Computed values

At the DFT (r2SCAN) level, a neutral missing Cu atom in copper zinc oxide Cu2ZnO4 [#227] (μ_Cu at the Cu-rich limit) (remark: ends as Zn on Cu's site beside a vacancy of Zn) shows a formation energy of 5.18 eV.
According to DFT (r2SCAN), a neutral missing In atom in intermetallic LaCuIn [#189] (μ_In at the In-rich limit) (remark: ends as Cu on In's site beside a vacancy of Cu) has a formation energy of 1.69 eV.
At the DFT (r2SCAN) level, a neutral missing Sn atom in intermetallic LaZnSn [#194] (μ_Sn at the Sn-rich limit) (remark: ends as Zn on Sn's site, 4.8 Å from a vacancy of Zn) shows a formation energy of 2.46 eV.
According to DFT (r2SCAN), a neutral missing Al atom in cobalt gallium aluminum boride Co5GaAl2B2 [#127] (μ_Al at the Al-rich limit) (remark: ends as Ga on Al's site beside a vacancy of Ga) has a formation energy of 3.03 eV.